DFT results

When orthorhombic TiNbPtAl (No. 47) is calculated with r2SCAN, the average Bader charge of Ti is 1.25 e, the average Bader charge of Nb is 0.36 e, the average Bader charge of Pt is -2.46 e and the average Bader charge of Al is 0.84 e. We ran r2SCAN on rhombohedral V2PdC (No. 166) and found that its lightness in the CIE L*a*b* color space is 79, its CIELAB a* is 8, its b* coordinate in CIELAB colour space is 1 and its colour coordinate C* (CIELAB) is 8. When monoclinic PbCr3S5 (No. 12) is calculated with r2SCAN, the Cr–S nearest-neighbor distance is 2.35 Å and the Pb–S nearest-neighbor distance is 2.76 Å. We ran r2SCAN+U+rVV10 on monoclinic Ni(SO4)2 (No. 12) and found that its Pugh's ductility index (B/G) is 1.80, its longitudinal speed of sound is 3.18 km/s, its transverse speed of sound is 1.80 km/s, its vm is 2.00 km/s, its characteristic Debye temperature Θ is 259 K and its minimum lattice thermal conductivity κ_min is 0.71 W/mK. When monoclinic Sr3CuZn3 (No. 12) is calculated with r2SCAN, the N(EF) is 0.70 per eV per atom. When tetragonal CeRh2Sn2 (No. 129) is calculated with r2SCAN, the net magnetization is 0.00 μB per atom. When trigonal Zr6ON (No. 163) is calculated with r2SCAN, the E_form is -1.28 eV per atom. When cubic GeF4 (tetrafluorogermane) (No. 217) is calculated with HSE06, the calculated bandgap energy is 7.94 eV. We ran r2SCAN on cubic ZrRhZn4 (No. 216) and found that its reflectance dip wavelength is 480 nm and its minimum reflectance of the dip is 51 %. When ScHf2Zr7 (Immm) is calculated with r2SCAN, the Fermi-level DOS including spin-orbit effects is 0.94 per eV per atom and the binding energy per atom relative to free atoms (SOC included) is 5.46 eV per atom. When orthorhombic C8H7BrN4 (No. 29) is calculated with r2SCAN + SOC, the spin-orbit-induced spin splitting in the valence band is 0.00 meV and the conduction-band spin splitting is 0.00 meV. When monoclinic KNpO2(NO3)3 (No. 15) is calculated with r2SCAN, the net magnetization is 0.06 μB per atom. We ran r2SCAN+U shifted to the HSE06 gap on rhombohedral Ti3VSb2(PO4)6 (No. 146) and found that its refractive index extrapolated to infinite wavelength is 2.02, its clamped-ion dielectric permittivity ε(∞) is 4.10, its n(589 nm) is 1.69, its long-wavelength birefringence is 0.124, its birefringence (λ = 589 nm) is 0.200 and its direct-transition absorption onset at α = 1 × 10⁴ cm⁻¹ is 0.98 eV. We ran r2SCAN on Ca2Rh3ZnGa4 (P-4m2) and found that its volume per atom is 18.1 Å³ per atom. When Pd8AlSe2 (C2/m) is calculated with r2SCAN, the ħω_p is 3.23 eV, the square root of the mean-square Fermi velocity is 3.85 ×10⁵ m/s, the electrical resistivity times electron MFP is 19.4 ×10⁻¹⁶ Ω m², the smallest intraband plasma frequency is 2.66 eV, the Drude plasma energy (maximum over directions) is 3.53 eV and the ρλ along the most favorable axis is 15.8 ×10⁻¹⁶ Ω m². When the 151Eu Mössbauer effect in cubic KEuFeH6 (No. 216) is calculated with r2SCAN, the Eu isomer shift δ (vs. EuF3) is -10.6 mm/s, the electric quadrupole interaction parameter eQV_zz for europium is 6.85 mm/s, the zz component of the Eu electric-field-gradient tensor in its principal axis system is 5.45 ×10²¹ V/m² and the EFG asymmetry parameter η at the Eu site is 0.00. We ran r2SCAN on triclinic Na4GeO4 (sodium orthogermanate) (No. 2) and found that its number of electrons in occupied 4s states per Ge atom is 0.5, its centroid of the occupied Ge 4s PDOS (E_VBM = 0) is -5.66 eV, its number of electrons in occupied 4p states per Ge atom is 1.0, its centroid of the occupied Ge 4p PDOS (E_VBM = 0) is -2.84 eV, its number of electrons in occupied 2p states per O atom is 5.2 and its centroid of the occupied O 2p PDOS (E_VBM = 0) is -1.18 eV. We ran r2SCAN on monoclinic RhZn4Ga (No. 15) and found that its 4d-projected local density of states at the Fermi level per eV per rhodium atom is 0.31, its 3d-projected local density of states at the Fermi level per eV per zinc atom is 0.006, its 4s-projected local density of states at the Fermi level per eV per gallium atom is 0.023 and its 4p-projected local density of states at the Fermi level per eV per gallium atom is 0.28. When Ti6PdGe2 (P-62m) is calculated with r2SCAN, the zz component of the Pd electric-field-gradient tensor in its principal axis system is 18.2 ×10²¹ V/m², the EFG asymmetry parameter η at the Pd site is 0.06, the unsigned quadrupole coupling constant (QCC) of Pd is 291 MHz, the position of the highest-frequency peak in the palladium NQR spectrum is 87.3 MHz, the zz component of the Ge electric-field-gradient tensor in its principal axis system is 8.72 ×10²¹ V/m² and the EFG asymmetry parameter η at the Ge site is 0.03. We ran r2SCAN on tetragonal RuZn3 (No. 139) and found that its mean local plus induced spin moment per Ru atom is 0.76 μB. When monoclinic Ca4Si2O7F2 (No. 14) is calculated with r2SCAN, the formation energy relative to the convex hull is 0.0 meV atom⁻¹, the atomisation energy per atom is 6.13 eV per atom and the ρ is 3.00 g/cc. Experimentally, it has a density of 2.98 g/cm³ (cuspidine, calculated from X-ray cell). When Sc4Ga3Sn (Imm2) is calculated with r2SCAN, the ratio of absorption cross-section to particle volume for a small sphere suspended in water at wavelengths of 400 to 700 nm is 18 μm²/μm³ and the ratio of absorption cross-section to particle volume for a small sphere suspended in water at wavelengths of 700 to 1350 nm is 5.6 μm²/μm³. When cubic Sr2AlIrO6 (No. 225) is calculated with r2SCAN, the modulus of rigidity is 102 GPa, the Young's modulus of elasticity is 259 GPa, the Poisson's ratio (μ) is 0.27, the ρ is 7.11 g/cc, the hydrostatic bulk modulus is 189 GPa and the A^U is 0.01. When monoclinic Cs2SnS3 (No. 12) is calculated with r2SCAN+rVV10, the elastic constant C11 is 28.0 GPa, the elastic constant C12 is 5.6 GPa, the elastic constant C13 is 14.3 GPa, the elastic constant C22 is 36.9 GPa, the elastic constant C23 is 7.3 GPa and the elastic constant C33 is 40.7 GPa. When MgPd6Au2 (P42/mnm) is calculated with r2SCAN, the mean Mg Bader volume is 5.3 Å³, the mean Pd Bader volume is 16.2 Å³ and the mean Au Bader volume is 18.9 Å³. We ran r2SCAN on tetragonal NbMn2Al5 (No. 139) and found that its E_form is -0.37 eV per atom. When monoclinic Cs2TiBr4F2 (No. 12) is calculated with r2SCAN+rVV10, the energy offset between the first and second valence bands is 0.00 eV. When orthorhombic La3Bi2Se (No. 71) is calculated with r2SCAN+rVV10, the ħω_p is 3.13 eV, the square root of the mean-square Fermi velocity is 5.90 ×10⁵ m/s, the electrical resistivity times electron MFP is 30.2 ×10⁻¹⁶ Ω m², the smallest intraband plasma frequency is 2.93 eV, the Drude plasma energy (maximum over directions) is 3.35 eV and the ρλ along the most favorable axis is 27.3 ×10⁻¹⁶ Ω m². When orthorhombic ScTa2Ru5B2 (No. 65) is calculated with r2SCAN, the average Bader charge of Sc is 1.62 e, the average Bader charge of Ta is 1.39 e, the average Bader charge of Ru is -0.76 e and the average Bader charge of B is -0.31 e. We ran HSE06 on orthorhombic LiCa2AlSi2 (No. 72) and found that its calculated bandgap energy is 0.00 eV. We ran r2SCAN on tetragonal Ta2FeRh9 (No. 123) and found that its volume per atom is 14.1 Å³ per atom. When triclinic AgRuBrCl6 (No. 1) is calculated with r2SCAN+rVV10 shifted to the HSE06 gap, the direct-transition absorption onset at α = 10 × 10⁴ cm⁻¹ is 1.36 eV.